DFT results

formula & space group & method & result \\
\hline
Ac2 Ag1 Au3 & Pmm2, no. 25 & r2SCAN meta-GGA & mean Bader basin volume (Ac) 25.7 Å³; mean Bader basin volume (Ag) 24.5 Å³; mean Bader basin volume (Au) 27.8 Å³ \\
Fe3 Mn2 & C2/c, no. 15 & r2SCAN meta-GGA & mean Bader basin volume (Mn) 12.8 Å³; mean Bader basin volume (Fe) 13.6 Å³ \\
Cl5 P4 S5 Ta1 & P$\bar{1}$, no. 2 & r2SCAN+rVV10 & mean Bader basin volume (Ta) 11.0 Å³; mean Bader basin volume (P) 18.1 Å³; mean Bader basin volume (S) 27.3 Å³; mean Bader basin volume (Cl) 29.7 Å³ \\
Fr3 In1 Sb2 & Ibam, no. 72 & r2SCAN+rVV10 & mean Bader basin volume (Fr) 48.0 Å³; mean Bader basin volume (In) 25.9 Å³; mean Bader basin volume (Sb) 55.4 Å³ \\
As2 Mn1 V1 & P$\bar{3}$m1, no. 164 & r2SCAN meta-GGA & mean Bader basin volume (V) 10.8 Å³; mean Bader basin volume (Mn) 11.2 Å³; mean Bader basin volume (As) 22.4 Å³ \\
S1 Si3 Te3 Y8 & R$\bar{3}$m, no. 166 & r2SCAN+rVV10 & mean Bader basin volume (Y) 19.2 Å³; mean Bader basin volume (Si) 36.1 Å³; mean Bader basin volume (Te) 41.1 Å³; mean Bader basin volume (S) 29.7 Å³ \\
Bi1 Na1 Se3 Sr1 & P2$_{1}$/m, no. 11 & r2SCAN+rVV10 & mean Bader basin volume (Na) 9.9 Å³; mean Bader basin volume (Sr) 19.2 Å³; mean Bader basin volume (Bi) 24.3 Å³; mean Bader basin volume (Se) 38.2 Å³ \\
Ag2 Ga1 Mg1 Sr1 & Imm2, no. 44 & r2SCAN meta-GGA & mean Bader basin volume (Sr) 20.3 Å³; mean Bader basin volume (Mg) 8.2 Å³; mean Bader basin volume (Ag) 29.5 Å³; mean Bader basin volume (Ga) 28.3 Å³ \\
Pd1 Pt3 Sr2 Zn4 & P$\bar{4}$m2, no. 115 & r2SCAN meta-GGA & mean Bader basin volume (Sr) 18.0 Å³; mean Bader basin volume (Pd) 20.8 Å³; mean Bader basin volume (Pt) 26.7 Å³; mean Bader basin volume (Zn) 14.4 Å³ \\
Mo2 Ta8 W1 & C2/m, no. 12 & r2SCAN meta-GGA & mean Bader basin volume (Ta) 16.7 Å³; mean Bader basin volume (W) 20.3 Å³; mean Bader basin volume (Mo) 18.1 Å³ \\
SrCeTi2O6 & I-42m & r2SCAN+U & mean Bader basin volume (Sr) 15.3 Å³; mean Bader basin volume (Ce) 17.3 Å³; mean Bader basin volume (Ti) 7.0 Å³; mean Bader basin volume (O) 12.3 Å³ \\
Ce1 Na5 O4 & C2/m, no. 12 & r2SCAN+U & mean Bader basin volume (Na) 15.0 Å³; mean Bader basin volume (Ce) 16.2 Å³; mean Bader basin volume (O) 19.8 Å³ \\
NdN & Fm-3m & r2SCAN meta-GGA & mean Bader basin volume (Nd) 17.7 Å³; mean Bader basin volume (N) 16.6 Å³ \\
Ca1 In7 & Fm$\bar{3}$m, no. 225 & r2SCAN meta-GGA & mean Bader basin volume (Ca) 14.7 Å³; mean Bader basin volume (In) 27.8 Å³ \\
O3 Pd1 Sr2 & Immm, no. 71 & r2SCAN meta-GGA & mean Bader basin volume (Sr) 16.3 Å³; mean Bader basin volume (Pd) 16.4 Å³; mean Bader basin volume (O) 13.8 Å³ \\
CuAuIn2S4 & Fmm2 & r2SCAN meta-GGA & mean Bader basin volume (Cu) 14.4 Å³; mean Bader basin volume (Au) 25.7 Å³; mean Bader basin volume (In) 18.6 Å³; mean Bader basin volume (S) 26.3 Å³ \\
Ba1 H1 Li2 Sb1 & Cmcm, no. 63 & r2SCAN meta-GGA & mean Bader basin volume (Li) 3.9 Å³; mean Bader basin volume (Ba) 29.7 Å³; mean Bader basin volume (Sb) 54.1 Å³; mean Bader basin volume (H) 16.6 Å³ \\
Ca2 P3 Pd1 & Fmmm, no. 69 & r2SCAN meta-GGA & mean Bader basin volume (Ca) 13.5 Å³; mean Bader basin volume (Pd) 22.9 Å³; mean Bader basin volume (P) 23.2 Å³ \\
Ni4 Sc1 & C2/m, no. 12 & r2SCAN meta-GGA & mean Bader basin volume (Sc) 10.3 Å³; mean Bader basin volume (Ni) 13.0 Å³ \\
CaCoF6 & R-3 & r2SCAN+U & mean Bader basin volume (Ca) 12.1 Å³; mean Bader basin volume (Co) 6.1 Å³; mean Bader basin volume (F) 14.4 Å³ \\
Ga3 Ge1 La1 & Cmcm, no. 63 & r2SCAN meta-GGA & mean Bader basin volume (La) 23.6 Å³; mean Bader basin volume (Ga) 19.5 Å³; mean Bader basin volume (Ge) 22.5 Å³ \\
Ho1 Ni2 P2 & I4/mmm, no. 139 & r2SCAN meta-GGA & mean Bader basin volume (Ho) 14.4 Å³; mean Bader basin volume (Ni) 11.3 Å³; mean Bader basin volume (P) 15.9 Å³ \\
C$_{4}$H$_{4}$Br$_{2}$N$_{2}$ & P$\bar{1}$, no. 2 & r2SCAN+rVV10 & mean Bader basin volume (C) 8.8 Å³; mean Bader basin volume (H) 6.3 Å³; mean Bader basin volume (N) 13.6 Å³; mean Bader basin volume (Br) 34.6 Å³ \\
La3RuN & Pnma & r2SCAN meta-GGA & mean Bader basin volume (La) 23.6 Å³; mean Bader basin volume (Ru) 32.9 Å³; mean Bader basin volume (N) 15.5 Å³ \\